Calculated properties

We ran r²SCAN+rVV10 on rock-salt ZnSe (remark: doubtful: it includes the strain energy of another functional's geometry) and found that its E − EZB is 289.4 meV atom⁻¹.
We ran PBEsol on InP in R-3m and found that its E − EZB is 100.4 meV atom⁻¹.
When wurtzite BAs in P63mc is calculated with WC, the E − EZB is 8.80 meV atom⁻¹.
We ran GFN1-xTB (tight binding) on WZ AlAs and found that its E − EZB is -0.17 meV atom⁻¹.